r2SCAN-D4/SMD//B3LYP-D4 gives the aqueous cleavage of the Sn-O bond of Sn(OH)3-OSn(OH)3 (a cluster model of SnO2) by H2O2 (keeping its O-O bond) (3 further explicit waters, etchant at 1 mol/L, a path on which the metal first binds the new group) (remark: this method missed its lab check; includes the metal's uptake of water; the metal may hold too few waters; forms with a further bridge, which can be much lower, were left out) a G_rel of the product complex (25 °C, reference: infinitely separated reactants) of -50.5 kJ mol⁻¹.
ωB97M-V//ωB97X-D3(BJ) predicts that the exchange reaction NbF5(g) + AlI3(g) → NbF4I(g) + AlFI2(g) (remark: not checked against measurements) has a H(products) − H(reactants) at 298 K of 13.1 kJ mol⁻¹, a molar Gibbs energy change on reaction at 100 °C and a pressure of 1 bar of 4.9 kJ mol⁻¹, a molar Gibbs energy change on reaction at 200 °C and a pressure of 1 bar of 2.5 kJ mol⁻¹, a molar Gibbs energy change on reaction at 300 °C and a pressure of 1 bar of 0.1 kJ mol⁻¹ and a molar Gibbs energy change on reaction at 400 °C and a pressure of 1 bar of -2.3 kJ mol⁻¹.